Within ωB97M-V/SMD//B3LYP-D4, the intermediate in the aqueous cleavage of the Si-Si bond of Si(SiH3)F2-SiH3 (a cluster model of silicon) by HF (4 further explicit waters, etchant at 1 mol/L, associative path; at this point: adduct) is found to have a bond order (Wiberg) of the Si–Si linkage to the departing fragment of 0.93, an IAO atomic charge at the Si centre of 1.20 e and an intrinsic atomic orbital (IAO) charge of the departing silicon of 0.32 e.